Computed values

Compound, System, Functional, Remark, Core-level Al 2p3/2 binding-energy shift (relative to the substrate's own line) [eV]
amorphous Al₂O₃ surface with F at an areal density of 7.2 atoms/nm², "surface Al atom (bonded to 3 O and F, and to C of the adsorbate; 1.4 Å below the adsorbate-free surface's top heavy atom) beside reacted GaMe3 (split into C2H6Ga (on F) and CH3 (on Al)), 0.90 nm⁻² coverage", HSE06 ΔSCF on r²SCAN+rVV10 geometries, "its lab check passed, but had no case like this; one small patch, and a learned potential made the glass; the surface is metastable, as it has a lower form; other products may be lower", -0.20
clean (110) surface of NiAl, surface Al atom (bonded to 6 Ni and 4 Al; level with the surface's top heavy atom; one of 8 alike), PBEsol ΔSCF on r²SCAN+rVV10 geometries, "its lab check passed, but had no case like this", -0.10